1. monoclinic ZrO2 [P21/c], Ta(Zr)-Cl(O) associate, charge 0, spin 1, on the O site with 3 Zr at a mean 2.09 Å, about C1 symmetry, nucleus: Zr with 7 O at 2.05 to 2.28 Å, 3.19 Å from the atom with the most spin: PBEsol on HSE06 geometries (remark: hardly checked against measurements for such a metal; the isotropic part lacks core polarization) ⁹¹Zr anisotropic hyperfine coupling constant b (A∥ = a + 2b) -1.34 MHz
2. ordered Hf0.5Zr0.5O2 [Pc], F(O)-Al(Hf) associate, polar orthorhombic phase, Hf and Zr in alternate (001) planes, charge -1, spin 1/2, on the O site with 2 Hf and 1 Zr at a mean 2.11 Å, about C1 symmetry, nucleus: Zr with 7 O at 2.04 to 2.30 Å, 3.55 Å from the atom with the most spin: DD-PBE0 on HSE06 geometries (remark: hardly checked against measurements for such a metal; the orbital term is left out, and may be large; the isotropic part lacks core polarization) ⁹¹Zr anisotropic hyperfine coupling constant b (A∥ = a + 2b) 0.58 MHz